compound  case  method  remark  migration energy barrier to a distance of 10 Å, referenced to the lowest site [eV]
a-SiO2 of ordinary density, built by bond switching, containing one interstitial Ga atom  charge q = +1, average of all cells  r²SCAN  not checked against measurements; the glass is a bond-switching model  0.62
Cu_i in amorphous La2Hf2O7  charge q = 0, average of all cells  PBEsol on r2SCAN geometries  not checked against measurements; a learned potential made the glass; charge or spin leaves the guest in some cells  1.33
Cu_i in amorphous As2Se3  charge q = 0, average of all cells  r²SCAN  not checked against measurements; a learned potential made the glass; charge or spin leaves the guest in some cells; the guest binds to a flaw of the glass in some cells  0.80
a-SiO2 of ordinary density, built by bond switching, containing one interstitial Al atom  charge q = 0, average of all cells  r2SCAN+rVV10 on r2SCAN geometries  not checked against measurements; the glass is a bond-switching model  2.63